| Formula | Symmetry | Theory | Wannier-Mott exciton radius [Å] | Wannier-Mott exciton binding energy [eV] |
|---|---|---|---|---|
| NaCuTe | #62 | the Wannier-Mott model (on r2SCAN's masses and permittivity) | 53.5 | 0.016 |